Simulation summary

When diamond (space group Fd-3m) doped with 3.12 at.% substitutional tellurium on carbon sites (5.5×10²¹ atoms/cm³) (ordered neutral dopants, r2SCAN lattice parameters of the pristine host, site symmetry 3m, spin-orbit coupling neglected) is calculated with TASK on r2SCAN geometries (remark: not checked against measurements; another form is close in energy, and other methods may prefer it; its carriers are neither clearly free nor bound), the Te p level centre in the conduction band, measured from the valence-band maximum is 5.04 eV, the bottom of the Te p level in the conduction band (above the valence band edge) is 4.27 eV, the top of the Te-p-derived conduction-band states above the valence band maximum is 5.70 eV, the occupation of the Te p-like state in the conduction band is 0.0 % and the share on Te of the Te p level in the conduction band is 31 %.